Task: estimate the DFT-r2SCAN result for Ti5Ru4Pd [P4/mmm].
Answer: mean Bader charge (Ti) 1.44 e, mean Bader charge (Ru) -1.46 e and mean Bader charge (Pd) -1.33 e